{"formula": "reaction Ru(CH3)Cp(CO)2* → Ru(cyclo[CCHCHCHCH])(CH3)(CO)2* + H* on Ru(0001) precovered with 10.1 O per nm²", "case": "1.59 nm² cell", "xc": "rev-vdW-DF2", "dTS(C-H), breaking bond [angstrom]": 1.73, "TS imaginary mode frequency with a frozen slab (absolute value) [cm⁻¹]": 815, "net Bader charge of the adsorbate at the transition state [e]": 0.04, "ΔE_ZPE‡ for the forward reaction [eV]": -0.20}